Computed values

Al2O3 on As-terminated GaAs(001), Al atom (bonded to 5 O at 1.86 to 1.94 Å and 1 As at 2.79 Å; 1.8 Å into the amorphous Al2O3 from the interface) in a stack / r2SCAN ΔSCF on HSE06 geometries (remark: atoms' shifts narrowly missed their lab check; one small model of the interface; the frozen core made Al's shifts 12% off in test molecules) / Al 2p chemical shift from the average binding energy in the bulk-like region of the amorphous Al₂O₃: -0.78 eV
hydroxylated ZrO₂ (monoclinic) (001), 7.5 bridging OH/nm^2, reaction O-Hf(NEtMe)3* + H2O → O-Hf(NEtMe)2(OH)* + HNEtMe (co-reactant's ligand exchange; following O-H* + Hf(NEtMe)4 → O-Hf(NEtMe)3* + HNEtMe; the grafted Hf is bonded to two O and one OH of the surface), 1.07 nm² surface cell / r2SCAN+rVV10 / TS distance between the H and N atoms that become bonded: 1.61 Å / TS distance between the Hf and O atoms that become bonded: 2.86 Å / R(O-H) in the transition-state geometry, bond broken: 1.02 Å / R(Hf-N) in the transition-state geometry, bond broken: 2.21 Å / lower bound on ν‡ (imaginary mode, absolute value): 91 1/cm
hydroxyl-covered monoclinic HfO₂(1̄11) with OH densities of 2.3 nm⁻² (terminal) and 2.3 nm⁻² (bridging), surface Hf atom (bonded to 6 O and H, and to C of the adsorbate; 1.8 Å below the adsorbate-free surface's top heavy atom) beside the adsorbed product of the step O-H* + Hf(MeCp)2Me(OMe) → O-Hf(MeCp)Me(OMe)* + MeCpH, θ = 0.76 nm⁻² / PBEsol ΔSCF on r2SCAN+rVV10 geometries (remark: its lab check passed, but had no case like this; the product may have lower forms; less sure for a transition metal in a compound) / Hf 4f7/2 BE shift from the substrate signal: 0.12 eV
interstitial H atom at the Σ5 (210)[001] symmetric tilt boundary of fluorite-structured NiSi₂, one impurity atom per 1.30 nm² / PBEsol (remark: not checked against measurements; the cut leaves faces that lie above the crystal's plain ones) / Rice-Wang ΔW_sep per solute, most favorable free-surface site on either side of the fracture (< 0 embrittling): -0.70 eV
pristine NiAl(110), surface Al atom (bonded to 6 Ni and 2 Al, and to Cl of the adsorbate; 0.2 Å above the adsorbate-free surface's top heavy atom; one of 2 alike) beside intact adsorbed GaCl3, θ = 1.08 nm⁻² / RPBE ΔSCF on r2SCAN+rVV10 geometries (remark: its lab check passed, but had no case like this; at best metastable, as a reacted form is lower) / Al 2p3/2 BE shift from the substrate signal: 0.48 eV
amorphous InGaZnO₄, Zn atom (bonded to 3 O; to 4 O without the defect; 1.73 Å from the defect) at an O vacancy (charge 0; the missing O was bonded to 1 In, 1 Ga and 2 Zn; nearest metals Ga at 1.5 Å, Zn at 1.7 Å, In at 2.3 Å, Zn at 2.6 Å and Zn at 3.3 Å) / LAK on r2SCAN geometries (remark: such values missed their lab check; a learned potential made the glass) / ⁶⁷Zn quadrupole coupling C_Q (eQV_zz/h): 12.0 MHz
cubic GaAs, native As interstitial, charge 0, spin 1/2, about Cs symmetry, nucleus: As with 4 Ga at 2.42 to 2.46 Å, 4.03 Å from the atom with the most spin, mean of 2 alike / HSE06 (remark: the isotropic part lacks core polarization; in a test radical the isotropic part was over 25% off the all-electron value) / isotropic hyperfine coupling to arsenic-75: 32.6 MHz / ⁷⁵As anisotropic hyperfine constant b (A∥ = a + 2b): 3.58 MHz
the reaction cyclo[C(CCH)CHCHCHCHCH]* → cyclo[C(CCH)CCHCHCHCH]* + H* on Mo(110) / harmonic transition-state theory on r2SCAN+rVV10//rev-vdW-DF2 (remark: the same calculation in rev-vdW-DF2 missed its lab check on barriers) / log10 of the forward rate constant in s⁻¹ at 200 °C: 3.1 / log10 of the forward rate constant in s⁻¹ at 300 °C: 4.9 / log10 of the forward rate constant in s⁻¹ at 400 °C: 6.1 / 300 °C reverse rate constant per site at unit coverages, log10(k/s⁻¹): 5.2 / log10 of the reactive uptake coefficient per gas-surface collision at T = 300 °C: 0.0